Simulation summary

TiZrHf$_{2}$O$_{8}$(010) slab in Cmm2, 3.4 Å thin film | SevenNet-0 (machine-learned potential) | surface energy 1.7 J/m2